Simulation summary

We ran DFT (PBE) on ZrTiC in R3m and found that its near-Fermi-level density of states (DOS, window half-width ≈ 0.2 eV) is 0.569 states/eV per atom and its average Fermi velocity is 3.162 10⁵ m/s.